Q: What does HSE06-D3(BJ)//r2SCAN+rVV10 give for bis(cyclopentadienyl)ruthenium adsorbed on hydroxylated (1̄11) surface of monoclinic HfO₂ with terminal and bridging OH coverages of 2.3 and 2.3 nm⁻², respectively (1.31 nm² cell) (remark: not checked against measurements; the reference surface relaxed to a lower form)?
A: The molecular adsorption energy (negative if bound) is -0.97 eV.

Q: What does optB88-vdW//r2SCAN+rVV10 give for the reaction Ta(NtBu)(NMe2)3 → Ta(NtBu)(NMe2)2* + NMe2* (Ta(NtBu)(NMe2)3 = (tert-butylimido)tris(dimethylamido)tantalum) at a full inhibitor layer of aniline (bound by aniline → C6H6N* + ½ H2; 2.7 per nm²), less one molecule per cell, on bare W(110) (1.48 nm² cell) (remark: not checked against measurements)?
A: The transition-state energy (relative to the separated reactants) is -0.18 eV, the shift of the transition-state energy by the inhibitor (inhibited less uninhibited surface, each at its best site) is 3.54 eV and the reaction energy (from the separated reactants to the adsorbed products) is -0.94 eV.

Task: estimate the transition-state theory on HSE06-D3(BJ)//r2SCAN+rVV10 result for the reaction O-[C3H9Si]* + AlHMe2 → O-AlHMe* + [C3H9Si]Me (AlHMe2 = hydridodimethylaluminium) at a full inhibitor layer of (dimethylamino)trimethylsilane (bound by SiMe3(NMe2) + H* → SiC3H9* + C2H7N; 2.8 per nm²), less one molecule per cell, on amorphous SiO2 with 4.1 OH per nm² (1.45 nm² cell, gas at 10 Pa) (remark: not checked against measurements; one patch of a glass that a learned potential made; the slab has a lower form; with estimated vibrations).
Answer: log10 of the rate constant of the reaction from the adsorbed state in s⁻¹ (250 °C) -3.6

Task: estimate the r2SCAN+rVV10 result for RuO4 adsorbed on a full inhibitor layer of benzaldehyde (bound by benzaldehyde → benzaldehyde*; 2.2 per nm²) on TiN(100) (clean surface) (1.78 nm² cell) (remark: not checked against measurements).
Answer: molecular adsorption energy (negative if bound) -6.34 eV